Q: What does MACE-MPA-0+D3(BJ) (machine-learned potential) give for PtHf2S2Se4 (Cm) (uniaxial strain ε = +1% along [001])?
A: The energy relative to the unstrained cell is 0.252 meV/atom and the uniaxial stress, positive in tension is 0.359 GPa.

Task: estimate the r²SCAN result for rhombohedral germanium telluride ([1-100], [11-20] shear strain component = +4.5%).
Answer: energy relative to the unstrained cell 6.501 meV/atom and shear stress 1.656 GPa

Q: What does PET-MAD-S 1.6 (machine-learned potential) give for PtTiSi2 (Pmmm) (-3% [010] uniaxial strain, lateral dimensions fixed) (remark: doubtful: it relaxed to a cell whose proportions differ from the given one's by over 8%)?
A: The energy relative to the unstrained cell is 9.406 meV/atom and the uniaxial stress, positive in tension is -7.482 GPa.

Q: What does MACE-MPA-0 (machine-learned potential) give for NiFe2 (Immm) (biaxially strained by +2% in the (010) plane)?
A: The energy relative to the unstrained cell is 2.252 meV/atom and the mean in-plane stress, positive in tension is 1.180 GPa.

Task: estimate the MEAM (force field) result for CoPt3 (Pm-3m) (+1% uniaxial strain along [001]).
Answer: energy relative to the unstrained cell 0.648 meV/atom and uniaxial stress, positive in tension 1.468 GPa

Q: What does r²SCAN give for ε-iron monosilicide (biaxially strained by -3% in the (110) plane)?
A: The energy relative to the unstrained cell is 35.06 meV/atom and the mean in-plane stress, positive in tension is -18.34 GPa.

Task: estimate the GGA-PBEsol result for RhIrSi2 (P2_1/m) (biaxially strained by +1% in the (010) plane).
Answer: energy relative to the unstrained cell 2.605 meV/atom and mean in-plane stress, positive in tension 3.142 GPa

Q: What does PET-OMat-S (machine-learned potential) give for Pu2C3-type yttrium sesquicarbide (uniaxial strain ε = +1.6% along [001])?
A: The energy relative to the unstrained cell is 2.264 meV/atom and the uniaxial stress, positive in tension is 3.164 GPa.